First-principles data

GGA-PBEsol run on dihafnium nitride (Hf2N) [Pnnm, orthorhombic], neutral hydrogen in an interstitial position, 24-atom cell, N-rich finished: ΔE_f = -0.7 eV
r²SCAN run on ordered In0.5Ga0.25Al0.25N [Amm2, orthorhombic] finished: unit-cell parameter a = 3.315 Å, b = 6.632 Å, c = 9.514 Å
HSE run on ordered Cs2AuCuTe0.5SeS0.5 [P1, triclinic] finished: atomic volume = 40 Å³ per atom
MACE-MPA-0 (machine-learned potential) run on rhenium iron silicide Re4FeSi3 [I4/mcm, tetragonal] finished: E_f = -0.2 eV atom⁻¹
EAM (force field) run on intermetallic FeNi6 (10-11) [R-3, rhombohedral], 12.3 Å film finished: E_surf = 2.1 J/m²
HSE06+D3(BJ) run on magnesium vanadium chloride MgV2Cl6 [C2/m, monoclinic] (remark: not the ground state) finished: net magnetic moment μ = 0.7 μ_B/atom
r2SCAN+D3(BJ) run on calcium bismuth oxide CaBiO3 [R3, rhombohedral] finished: E_f = -2.1 eV atom⁻¹
PBEsol+DMFT run on VSn2 [P6422], (0001) surface, 9.7 Å film finished: largest local d moment surviving at long times in the paramagnet = 2.895 μ_B, largest unscreened (instantaneous) d-shell local moment = 3.241 μ_B
r2SCAN-L run on barium gallium oxide BaGa4O7 [P6_3/m, hexagonal] finished: electron effective mass = 0.31 mₑ
HSE run on CoTeS [P3m1, trigonal] finished: DOS within ~0.2 eV of E_F = 0.321 states/eV per atom, Fermi velocity averaged over the Fermi surface = 7.440 10⁵ m/s
r2SCAN+D3(BJ) run on strontium peroxide (SrO2) [Cmcm, orthorhombic], yttrium-for-strontium substitution, 1 in 12 finished: total magnetic moment per cell = 1 μ_B, maximum site-projected spin moment = 0.492 μ_B
HSEsol run on intermetallic MgZrPtPd [F-43m, cubic], zinc-for-magnesium substitution, 1 in 8 finished: DOS within ~0.4 eV of E_F = 0.478 states/eV per atom
rev-vdW-DF2 run on intermetallic Mn3Fe2Co3 [Pmm2, orthorhombic] (remark: doubtful) finished: theoretical bandgap energy = 0.0 eV
GGA-PBEsol run on CaSrSO [I4_1md, tetragonal] finished: E_f = -2.4 eV atom⁻¹
r²SCAN run on intermetallic Pd6CuIn [P4/mmm, tetragonal], zinc-for-palladium substitution (next to 2 Cu, 2 In and 8 Pd), 1 in 24 finished: substitution energy = -0.9 eV
r²SCAN run on Y4SiAs2Se (100) [I-4m2, tetragonal], 11.5 Å film finished: electron work function = 3.8 eV
GGA-PBEsol run on Ag3Ti3Hf3Hg2Mg [Cmm2, orthorhombic] finished: Hg–neighbour distance averaged over the 12 closest atoms = 2.979 Å
r²SCAN run on Ti4FeRh [P4/mmm], (110) surface, 4.2 Å film finished: average nearest-neighbor distance ⟨d_NN⟩ = 2.404 Å, separation of the film's two opposite outermost atomic planes = 2.000 Å, shortest interatomic distance = 2.302 Å
r²SCAN run on intermetallic CoNiCu4 (11-20) [P3m1, trigonal], 3.7 Å film finished: DOS within ~0.2 eV of E_F = 0.489 states/eV per atom, spin polarisation near the Fermi level = -35.98 %, maximum site-projected spin moment = 2.051 μ_B
MACE-MPA-0+D3(BJ) (machine-learned potential) run on ordered SrZn0.75Hg0.25O2 [R-3m, rhombohedral] finished: C44 = 2.48 GPa, highest Γ-point phonon frequency of the simulation cell = 736.1 1/cm, alloy formation enthalpy from the R-3m parent compounds SrZnO2 and SrHgO2 = 0.904 meV/atom, Poisson's ratio (Hill) = 0.405
vdW-DF3-opt2 run on intermetallic Y3TaPt12 [P4/mmm, tetragonal], neutral tantalum antisite on the yttrium site (site 2 of 2), 32-atom cell, from the pure elements (remark: doubtful: it includes the strain energy of another functional's geometry) finished: ΔE_f = 1.3 eV
r²SCAN run on intermetallic Fe3Pt5CoNi [Pm, monoclinic] finished: Ni–neighbour distance averaged over the 12 closest atoms = 2.680 Å, Co–neighbour distance averaged over the 12 closest atoms = 2.678 Å
HSE run on Hf2N2Se [P6_3/mmc, hexagonal], silicon-for-nitrogen substitution, 1 in 16 finished: theoretical width of the largest electronic gap close to E_F = 0.469 eV, theoretical occupied-unoccupied gap = 0.449 eV, total magnetic moment per cell = 1 μ_B, maximum site-projected spin moment = 0.221 μ_B
r2SCAN+rVV10 run on zirconium tungsten oxide ZrWO4 [I4_1/amd, tetragonal], (110) face, 7.0 Å film finished: E_surf = 1.5 J/m²
HSE run on intermetallic HfNi2Cu [I4/mmm, tetragonal], zirconium-for-hafnium substitution, 1 in 8 (remark: doubtful: it includes the strain energy of another functional's geometry) finished: substitution energy = 0.1 eV
HSE run on B4NP2As [Cm], Zn substituting for B (next to 3 As and 1 P), 1 in 16 (remark: doubtful: it includes the strain energy of another functional's geometry) finished: substitution energy = 2.7 eV
SevenNet-0 (machine-learned potential) run on LaSeO3F [P-1, triclinic] finished: atomic volume = 20 Å³ per atom
HISS run on NiSrTeO6 (11-20) [P312, trigonal], 7.5 Å film (remark: doubtful: the cells may be in different spin or electronic states, so their differences needn't come from the stated change) finished: E_vac − E_VBM = 8.2 eV
r²SCAN run on Ag3Cu [P4/nmm], (100) surface, 8.5 Å film finished: average nearest-neighbor distance ⟨d_NN⟩ = 2.676 Å, separation of the film's two opposite outermost atomic planes = 7.178 Å, shortest interatomic distance = 2.402 Å
GGA-PBEsol run on TaRu6Ga5 [Cmmm], (010) surface, 19.2 Å film finished: DOS within ~0.2 eV of E_F = 0.767 states/eV per atom
r²SCAN run on cobalt gallium boride Co21Ga2B6 [Fm-3m, cubic] finished: DOS within ~0.4 eV of E_F = 0.934 states/eV per atom, spin polarisation near the Fermi level = -59.83 %, maximum site-projected spin moment = 2.076 μ_B
r2SCAN+rVV10 run on intermetallic Au3Cu2 [I4/mmm, tetragonal], iron-for-copper substitution, 1 in 10 finished: DOS within ~0.4 eV of E_F = 0.347 states/eV per atom, spin polarisation near the Fermi level = -23.41 %, total magnetic moment per cell = 3.34 μ_B, maximum site-projected spin moment = 3.316 μ_B